Formula, Space group, Theory, Colour CIELAB (L*), Colour CIELAB (a*), Colour CIELAB (b*), Colour CIELAB (C*)
ZnPt₂Mo, P4/mmm, DFT (r2SCAN), 80, 2, 0.00, 2